First-principles data

Q: What does r2SCAN give for BaSrH3NSe6 [#190] (remark: doubtful: the cell and its end members may not have kept one structure)?
A: The alloy formation enthalpy from the P-62m parent compounds Ba2H3NSe6 and Sr2H3NSe6 is 5.874 meV per atom.